Simulation summary

Compound & Case & Method & Remark & Result \\
\hline
reaction Ti(CH3CH(CH3)O)4* → Ti(CH3CH(CH3)O)3(CH3C(CH3)O)* + H* on Si-terminated C54-TiSi2(111) precovered with 7.7 Cl per nm² & slab area 1.82 × 10⁻¹⁴ cm² per cell & RPBE//rev-vdW-DF2 & the surface itself rearranges; an adsorbed state may be short-lived; the layer rearranges into a higher form than its reference, and a lower one may exist; may include a further rebuilding of the surface; the reactant is unbound in this method, so this means little & energy barrier for the surface reaction from the adsorbed initial state 3.01 eV \\
reaction CO* → C* + O* on Si-terminated NbSi2(10-12) precovered with 11.7 O per nm² & slab area 1.53 × 10⁻¹⁴ cm² per cell & RPBE//rev-vdW-DF2 & the surface itself rearranges; the layer rearranges into a higher form than its reference, and a lower one may exist; the layer has a lower arrangement that the search missed; may include a further rebuilding of the surface & energy barrier for the surface reaction from the adsorbed initial state 0.75 eV \\
reaction Ru(cymene)(tmm)* → Ru(cyclo[C(CH(CH3)2)CHCHC(CH2)CHCH])(tmm)* + H* on Ru(0001) precovered with 7.5 CO per nm² & 1.59 nm² cell, cymene: p-cymene, tmm: trimethylenemethane & RPBE//rev-vdW-DF2 & the reactant is unbound in this method, so this means little & energy barrier for the surface reaction from the adsorbed initial state 2.13 eV \\
decomposition of adsorbed COH to adsorbed OH and adsorbed atomic carbon on Al-terminated Ni2Al3(10-11) & - & r2SCAN+rVV10//rev-vdW-DF2 & the same calculation in rev-vdW-DF2 missed its lab check & energy barrier for the surface reaction from the adsorbed initial state 0.09 eV \\
Al(CH3)2Cl2* → Al(CH3)2Cl* + Cl* on Al/Cu-terminated θ-CuAl2(101) & - & optB88-vdW//rev-vdW-DF2 & the same calculation in rev-vdW-DF2 missed its lab check & energy barrier for the surface reaction from the adsorbed initial state 0.26 eV \\
reaction Hf(N(CH3)2)CpN* → Hf(N(CH3)2)(Cp)* + N* on Hf/N-terminated HfN(100) & - & rev-vdW-DF2 & this method missed its lab check & energy barrier for the surface reaction from the adsorbed initial state 2.65 eV \\
SiH2I2* → SiH2I* + I* on the Si-terminated CoSi2(111) surface with 1.8 PF3/nm² preadsorbed & slab area 1.12 × 10⁻¹⁴ cm² per cell & optB88-vdW//rev-vdW-DF2 & the same calculation in rev-vdW-DF2 missed its lab check on clean surfaces' barriers & energy barrier for the surface reaction from the adsorbed initial state 0.65 eV; reverse Ea relative to isolated adsorbed products 1.54 eV; ΔΔE_TS (covered − clean, each vs. gas phase) 0.02 eV \\
chd* → cyclo[CH2CHCHCHCHCH]* + H* on Rh(111) with 9.9 F nm⁻² preadsorbed & 1.01 nm² cell, chd: 1,3-cyclohexadiene & RPBE//rev-vdW-DF2 & - & energy barrier for the surface reaction from the adsorbed initial state 0.14 eV \\
reaction Pt(CH3)3(Cp)* → Pt(cyclo[CCHCHCHCH])(CH3)3* + H* on Si-terminated PtSi(011) (axes b < a < c) precovered with 5.7 Cl per nm² & slab area 1.58 × 10⁻¹⁴ cm² per cell & optB88-vdW//rev-vdW-DF2 & the same calculation in rev-vdW-DF2 missed its lab check on clean surfaces' barriers; the surface itself rearranges; the layer rearranges into a higher form than its reference, and a lower one may exist & energy barrier for the surface reaction from the adsorbed initial state 1.31 eV; TS energy vs. gas-phase reactant 0.70 eV \\
dissociation of adsorbed Ta(CO)3 to adsorbed Ta(CO)2 and CO on N-terminated ε-TaN(10-11) & - & RPBE//rev-vdW-DF2 & - & energy barrier for the surface reaction from the adsorbed initial state 0.44 eV \\
the reaction Al(acac)* → Al* + acac* on Al/Cu-terminated η2-CuAl(001) (axes b < c < a) & acac: acetylacetonate & optB88-vdW//rev-vdW-DF2 & the same calculation in rev-vdW-DF2 missed its lab check; DFT didn't follow the whole path & energy barrier for the surface reaction from the adsorbed initial state 1.26 eV \\
Al(N(CH3)2)(C2H5)2* → Al(C2H5)2* + N(CH3)2* on the Al-terminated D0_23-ZrAl3(110) surface & - & optB88-vdW//rev-vdW-DF2 & the same calculation in rev-vdW-DF2 missed its lab check; a stray imaginary mode, so a lower structure may lie near; a reactant or product has no intact minimum; further bonds break past the saddle & energy barrier for the surface reaction from the adsorbed initial state 0.62 eV; TS energy vs. gas-phase reactant -1.51 eV \\
the reaction HBr* → Br* + H* on Mo/Si-terminated tetragonal MoSi2(110) & - & rev-vdW-DF2 & this method missed its lab check; the saddle is mainly another motion than the bond's breaking & energy barrier for the surface reaction from the adsorbed initial state 0.06 eV; TS energy vs. gas-phase reactant -0.55 eV \\
Ir(CH2CHCH2)3(ads) → Ir(CH2CHCH2)2(ads) + CH2CHCH2(ads) on Ir(100) & - & optB88-vdW//rev-vdW-DF2 & the same calculation in rev-vdW-DF2 missed its lab check & energy barrier for the surface reaction from the adsorbed initial state 0.53 eV; TS energy vs. gas-phase reactant -1.26 eV \\
splitting of adsorbed SiH2N(CH3)2 into adsorbed SiHN(CH3)2 and one hydrogen adatom on the silicon-terminated (210) face of HfSi (axis lengths b < c < a) & - & RPBE//rev-vdW-DF2 & - & energy barrier for the surface reaction from the adsorbed initial state 0.30 eV \\
RuCl_ad → Ru_ad + Cl_ad on RuAl (110) (Al/Ru termination) & - & RPBE//rev-vdW-DF2 & - & energy barrier for the surface reaction from the adsorbed initial state 0.76 eV \\
MoO2I2(ads) → MoOI2(ads) + O(ads) on Mo(110) at an Al precoverage of 14.3 nm⁻² & slab area 1.12 × 10⁻¹⁴ cm² per cell & rev-vdW-DF2 & this method missed its lab check on clean surfaces' barriers; it may split as it lands & energy barrier for the surface reaction from the adsorbed initial state 0.54 eV \\
the reaction Ni(CH2CHCH2)(Cp)* → Ni(CH2CHCH2)* + (Cp)* on Al/Ni-terminated NiAl(110) precovered with 12.8 Al per nm² & 0.94 nm² cell & optB88-vdW//rev-vdW-DF2 & the same calculation in rev-vdW-DF2 missed its lab check on clean surfaces' barriers; the surface itself rearranges; the barrier may be far too high, as the path may not begin at the reactant's lowest pose; the saddle has no imaginary mode on a rigid slab; DFT didn't follow the whole path & energy barrier for the surface reaction from the adsorbed initial state 1.09 eV; reverse Ea relative to isolated adsorbed products 2.10 eV \\
reaction RuCl2(CO)3* → RuCl2(CO)2* + CO* on Ru/Si-terminated CsCl-type RuSi(110) precovered with 5.1 Cl per nm² & slab area 0.97 × 10⁻¹⁴ cm² per cell & optB88-vdW//rev-vdW-DF2 & the same calculation in rev-vdW-DF2 missed its lab check on clean surfaces' barriers; the surface itself rearranges; an adsorbed state may be short-lived; the saddle has no imaginary mode on a rigid slab; the layer rearranges into a higher form than its reference, and a lower one may exist & energy barrier for the surface reaction from the adsorbed initial state 0.71 eV \\
decomposition of SiH2F2* into SiH2F* and F* over Ni/Si-terminated NiSi(010) (lattice constants ordered b < a < c) & - & rev-vdW-DF2 & this method missed its lab check & energy barrier for the surface reaction from the adsorbed initial state 0.75 eV; TS energy vs. gas-phase reactant -0.07 eV \\
the reaction Si3H8* → SiH3SiH2SiH2* + H* on Ni-terminated δ-Ni2Si(100) (axes b < a < c) precovered with 13.4 Si per nm² & 1.05 nm² cell & rev-vdW-DF2 & this method missed its lab check on clean surfaces' barriers; the surface itself rearranges & energy barrier for the surface reaction from the adsorbed initial state 0.57 eV; reverse Ea relative to isolated adsorbed products 1.91 eV; TS energy vs. gas-phase reactant -0.05 eV \\
reaction Rh(PF3)* → Rh* + PF3* on Al/Rh-terminated RhAl(110) precovered with 11.9 Al per nm² & slab area 1.01 × 10⁻¹⁴ cm² per cell & rev-vdW-DF2 & this method missed its lab check on clean surfaces' barriers & energy barrier for the surface reaction from the adsorbed initial state 0.69 eV; reverse Ea relative to isolated adsorbed products 0.22 eV; ΔΔE_TS (covered − clean, each vs. gas phase) -2.51 eV \\
reaction H2* → 2 H* on Al-terminated γ-TiAl(110) precovered with 10.2 CH3 per nm² & slab area 1.37 × 10⁻¹⁴ cm² per cell & optB88-vdW//rev-vdW-DF2 & the same calculation in rev-vdW-DF2 missed its lab check on clean surfaces' barriers; the surface itself rearranges; the layer rearranges into a lower form than its reference; the layer has a lower arrangement that the search missed; counts from the reactant's rearranged layer; may include a further rebuilding of the surface & energy barrier for the surface reaction from the adsorbed initial state 1.36 eV; reverse Ea relative to isolated adsorbed products 2.79 eV \\
the reaction Pt(CH3)2(CO)2* → Pt(CH3)(CO)2* + CH3* on Pt(111) & - & optB88-vdW//rev-vdW-DF2 & the same calculation in rev-vdW-DF2 missed its lab check & energy barrier for the surface reaction from the adsorbed initial state 0.81 eV; TS energy vs. gas-phase reactant -1.93 eV \\
NH3* → NH2* + H* on Si/Ti-terminated Ti5Si3(0001) & - & r2SCAN+rVV10//rev-vdW-DF2 & the same calculation in rev-vdW-DF2 missed its lab check; run without spin, with rev-vdW-DF2's change with spin added; the program warned about an electronic state & energy barrier for the surface reaction from the adsorbed initial state 0.74 eV; TS energy vs. gas-phase reactant -0.63 eV \\
reaction HI* → H* + I* on Si-terminated MnP-type RhSi(011) (axes b < a < c) precovered with 8.8 I per nm² & slab area 1.58 × 10⁻¹⁴ cm² per cell & rev-vdW-DF2 & this method missed its lab check on clean surfaces' barriers; the barrier may be too high, as the path starts above the reactants' lowest state; the barrier may be too low, as DFT didn't follow the whole path & energy barrier for the surface reaction from the adsorbed initial state 1.01 eV; TS energy vs. gas-phase reactant 0.69 eV \\
SiCl4* → SiCl3* + Cl* on the Si-terminated TaSi2(10-12) surface with 6.5 CH3/nm² preadsorbed & slab area 1.53 × 10⁻¹⁴ cm² per cell & rev-vdW-DF2 & this method missed its lab check on clean surfaces' barriers; the surface itself rearranges; the barrier may be too low, as DFT didn't follow the whole path & energy barrier for the surface reaction from the adsorbed initial state 0.74 eV; TS energy vs. gas-phase reactant 0.38 eV \\
the reaction CH3N(CH3)CH2CH(O)N(CH3)CH3* → CH3N(CH3)CH2CHN(CH3)CH3* + O* on Co(0001) & - & optB88-vdW//rev-vdW-DF2 & the same calculation in rev-vdW-DF2 missed its lab check & energy barrier for the surface reaction from the adsorbed initial state 0.57 eV \\